Computed values

U5Re3C8 in P4/mbm, tetragonal by r²SCAN -> average QTAIM atomic volume of U 16.5 Å^3, average QTAIM atomic volume of Re 14.4 Å^3, average QTAIM atomic volume of C 11.0 Å^3
Rb2BeGeSe4 in Fddd, orthorhombic by r2SCAN+rVV10 -> average QTAIM atomic volume of Rb 29.8 Å^3, average QTAIM atomic volume of Be 2.4 Å^3, average QTAIM atomic volume of Ge 15.0 Å^3, average QTAIM atomic volume of Se 40.0 Å^3
MoO(PO4) in Cc, monoclinic by r2SCAN+U -> average QTAIM atomic volume of Mo 9.8 Å^3, average QTAIM atomic volume of P 2.7 Å^3, average QTAIM atomic volume of O 14.8 Å^3
Sr2CaGe2 in P4/mbm by r²SCAN -> average QTAIM atomic volume of Sr 21.9 Å^3, average QTAIM atomic volume of Ca 20.1 Å^3, average QTAIM atomic volume of Ge 41.5 Å^3
Y3Ge2 in P4/mbm, tetragonal by r²SCAN -> average QTAIM atomic volume of Y 19.9 Å^3, average QTAIM atomic volume of Ge 31.4 Å^3
Cs2TiI2Br4 in I4/mmm by r2SCAN+rVV10 -> average QTAIM atomic volume of Cs 37.5 Å^3, average QTAIM atomic volume of Ti 9.6 Å^3, average QTAIM atomic volume of I 46.0 Å^3, average QTAIM atomic volume of Br 37.3 Å^3
SrInAlGe2 in P3m1, trigonal by r²SCAN -> average QTAIM atomic volume of Sr 20.0 Å^3, average QTAIM atomic volume of In 23.6 Å^3, average QTAIM atomic volume of Al 12.5 Å^3, average QTAIM atomic volume of Ge 34.5 Å^3
Ca3Mg2Ni13 in R-3m, rhombohedral by r²SCAN -> average QTAIM atomic volume of Ca 12.0 Å^3, average QTAIM atomic volume of Mg 6.2 Å^3, average QTAIM atomic volume of Ni 15.3 Å^3
C14H10Cl4Fe2N8 in P21/c, monoclinic by r2SCAN+rVV10 -> average QTAIM atomic volume of Fe 10.7 Å^3, average QTAIM atomic volume of C 9.0 Å^3, average QTAIM atomic volume of N 13.3 Å^3, average QTAIM atomic volume of H 5.1 Å^3, average QTAIM atomic volume of Cl 29.1 Å^3
Mg3In2Sn in P4/mmm by r²SCAN -> average QTAIM atomic volume of Mg 8.1 Å^3, average QTAIM atomic volume of In 37.5 Å^3, average QTAIM atomic volume of Sn 38.1 Å^3
La4Ga3 in R-3m, rhombohedral by r²SCAN -> average QTAIM atomic volume of La 27.6 Å^3, average QTAIM atomic volume of Ga 32.2 Å^3
CuAl2(P2O7)2 in P21/c by r2SCAN+U -> average QTAIM atomic volume of Cu 12.7 Å^3, average QTAIM atomic volume of Al 3.2 Å^3, average QTAIM atomic volume of P 2.7 Å^3, average QTAIM atomic volume of O 15.3 Å^3
Ca2IrO4 in Pbca, orthorhombic by r²SCAN -> average QTAIM atomic volume of Ca 11.8 Å^3, average QTAIM atomic volume of Ir 12.1 Å^3, average QTAIM atomic volume of O 13.1 Å^3
Sc2Mg2Ru in I4/mmm, tetragonal by r²SCAN -> average QTAIM atomic volume of Sc 12.9 Å^3, average QTAIM atomic volume of Mg 23.4 Å^3, average QTAIM atomic volume of Ru 30.6 Å^3
CsAg2MnCl6 in P-1, triclinic by r2SCAN+U+rVV10 -> average QTAIM atomic volume of Cs 38.4 Å^3, average QTAIM atomic volume of Ag 17.8 Å^3, average QTAIM atomic volume of Mn 11.1 Å^3, average QTAIM atomic volume of Cl 29.6 Å^3
BaCo3O6 in C2/m, monoclinic by r2SCAN+U -> average QTAIM atomic volume of Ba 27.6 Å^3, average QTAIM atomic volume of Co 7.0 Å^3, average QTAIM atomic volume of O 12.7 Å^3
Li3BiO(OH)4·2H2O in P-1 by r2SCAN+rVV10 -> average QTAIM atomic volume of Li 3.1 Å^3, average QTAIM atomic volume of Bi 21.2 Å^3, average QTAIM atomic volume of O 15.4 Å^3, average QTAIM atomic volume of H 1.8 Å^3
Ca2YbSb2 in P-3m1, trigonal by r2SCAN+rVV10 -> average QTAIM atomic volume of Ca 16.3 Å^3, average QTAIM atomic volume of Yb 20.4 Å^3, average QTAIM atomic volume of Sb 55.1 Å^3
NaCuHfTe2S in Cmcm, orthorhombic by r²SCAN -> average QTAIM atomic volume of Na 10.6 Å^3, average QTAIM atomic volume of Cu 13.6 Å^3, average QTAIM atomic volume of Hf 14.0 Å^3, average QTAIM atomic volume of Te 40.3 Å^3, average QTAIM atomic volume of S 26.6 Å^3
MgVRh in P4/nmm, tetragonal by r²SCAN -> average QTAIM atomic volume of Mg 8.5 Å^3, average QTAIM atomic volume of V 10.8 Å^3, average QTAIM atomic volume of Rh 26.9 Å^3
nickel diselenite (NiSe2O5) in C2/c, monoclinic by r2SCAN+U -> average QTAIM atomic volume of Ni 9.1 Å^3, average QTAIM atomic volume of Se 14.2 Å^3, average QTAIM atomic volume of O 13.4 Å^3
YAu3 in Fm-3m, cubic by r²SCAN -> average QTAIM atomic volume of Y 13.9 Å^3, average QTAIM atomic volume of Au 22.1 Å^3
Sc2MgPd2Zn2 in C2/m, monoclinic by r²SCAN -> average QTAIM atomic volume of Sc 12.0 Å^3, average QTAIM atomic volume of Mg 6.2 Å^3, average QTAIM atomic volume of Pd 27.4 Å^3, average QTAIM atomic volume of Zn 18.5 Å^3
Sc3MgAg2 in P4/mmm, tetragonal by r²SCAN -> average QTAIM atomic volume of Sc 14.0 Å^3, average QTAIM atomic volume of Mg 23.3 Å^3, average QTAIM atomic volume of Ag 30.6 Å^3